Calculated properties

r²SCAN+rVV10 predicts that a gain peak (mostly the antisymmetric deformation of CH3 bonded to Si) in the infrared difference spectrum (after less before, reacting groups only, field normal to the surface, 20 cm-1 line width) of the step O-H* + SiMe3(NMe2) → O-SiMe3* + HNMe2 on α-cristobalite SiO2(101) with 2.4 OSiMe3 and 2.4 OH per nm² (1.6 nm² cell) (remark: such values missed their lab check in r2SCAN+rVV10; one of several forms of this termination; the product may have lower forms) has a harmonic vibrational wavenumber ν̃ of 1447 cm-1.